{"formula": "Li4Re4O7SeF16", "sg": "P1", "xc": "r2SCAN+rVV10", "calculated E_gap [eV]": 1.6}
{"formula": "ThRuSb", "sg": "F-43m", "xc": "GGA-PBE", "net magnetization [Bohr magnetons per atom]": 0.0}